First-principles data

Q: What does SevenNet-l3i5 (machine-learned potential) give for cubic Pb5 Rh4 Sn3 in P-43m, cubic (+1.2% [110] uniaxial strain) (remark: without LO-TO splitting)?
A: The highest zone-center phonon frequency is 125 cm-1.

Q: What does DFT-PBEsol give for trigonal Ag1 Ni1 Pd1 Sn2 in P3m1, trigonal (remark: without LO-TO splitting)?
A: The highest zone-center phonon frequency is 211 cm-1.

Q: What does DFT-HSE06 give for trigonal Au1 Ba2 in P-3m1, trigonal (remark: without LO-TO splitting)?
A: The highest zone-center phonon frequency is 82 cm-1.

Q: What does DFT-PBEsol give for Ruddlesden–Popper Sr<sub>3</sub>Ti<sub>2</sub>O<sub>7</sub> in I4/mmm, tetragonal (+1.5% [100]/[001] shear strain) (remark: without LO-TO splitting)?
A: The highest zone-center phonon frequency is 683 cm-1.

Q: What does DFT (LDA) give for orthorhombic hydrogen fluoride (HF) in Cmc2<sub>1</sub>, orthorhombic (at 1 GPa) (remark: doubtful; without LO-TO splitting)?
A: The highest zone-center phonon frequency is 2463 cm-1.

Q: What does DFT-r2SCAN give for orthorhombic Bi1 Hg1 Na2 in Cmcm, orthorhombic (remark: without LO-TO splitting)?
A: The highest zone-center phonon frequency is 178 cm-1.

Task: estimate the DFT-PBEsol result for Pd2Cu in I4/mmm (remark: without LO-TO splitting).
Answer: highest zone-center phonon frequency 229 cm-1

Task: estimate the BLYP result for NaIn2Cl3 in Immm (remark: doubtful: it relaxed to a cell whose proportions differ from the given one's by over 8%; without LO-TO splitting).
Answer: highest zone-center phonon frequency 132 cm-1